| Formula | System | Theory | Remark | Result |
|---|---|---|---|---|
| wurtzite GaN with Mg on 12.5% of the cation sites and Sn on 12.5% of the cation sites | stress-free, one quasi-random Ga36Mg6Sn6N48 cell, uniform polarization reversal through the layered hexagonal structure | r2SCAN+rVV10 | not checked against measurements | switching barrier Eb 366.6 meV per formula unit; energy difference between the reversed and initial states at fixed dopant positions -1.9 meV per formula unit; ferroelectric polarization Ps along c, half of the total reversal 2P_s 127.6 μC/cm² |
| amorphous-phase As2Se3 | reaction As-Se + NH3 → As-NH2 + H-Se of one molecule with one As-Se bond, at one 2.41 Å bond picked as typical, with the attacked As bonded to 3 Se, and the leaving Se to 2 As at an angle of 94° to the bond | r2SCAN+rVV10 | barely checked against measurements; a learned potential made the glass; other bonds change too; probably about 0.2 eV too low, to judge by coupled cluster on molecules; includes the molecule's move from another atom, where it may react more easily; a higher saddle may lie on the way | E_act with respect to the molecule's most favorable state next to the bond 1.87 eV |
| polar orthorhombic (Pca21) Hf0.5Zr0.5O2 with Al on 3.12% of the cation sites and P on 3.12% of the cation sites | stress-free, one quasi-random Hf15Zr15AlPO64 cell, uniform polarization reversal with oxygen crossing the cation planes, through Pbcm | LDA | not checked against measurements | switching barrier Eb 153.4 meV per formula unit; energy difference between the reversed and initial states at fixed dopant positions -11.7 meV per formula unit; ferroelectric polarization Ps along c, half of the total reversal 2P_s 75.0 μC/cm² |
| amorphous In-Ga-O with In:Ga = 1:5 | O vacancy with one H 3.3 Å away (charge 0; as H on metal; the missing O was bonded to 3 Ga; the metals nearest to the vacant site are Ga at 1.4 Å, Ga at 1.8 Å, Ga at 2.2 Å, Ga at 3.2 Å and Ga at 3.6 Å) | LAK on r2SCAN geometries | not checked against measurements; a learned potential made the glass; this form is never the stable one in HSE06 | standard deviation of the complete electron paramagnetic resonance line shape from hyperfine coupling to indium, gallium and hydrogen nuclei 74.6 mT; rms width of the whole ESR spectrum from In, Ga and H hyperfine coupling with the dominant nucleus omitted 18.2 mT; spin participation ratio (as a fraction of a cell of about 180 atoms) 0.042 |